Computed values

| crystal | case | method | mean Born dynamical charge of Zr [e] | mean Born dynamical charge of O [e] |
|---|---|---|---|---|
| ZrO₂ in the monoclinic P21/c phase | -3% biaxial strain relative to the polar phase's (111) plane, lowest-energy orientation for this phase | r2SCAN+rVV10 | 5.33 | -2.67 |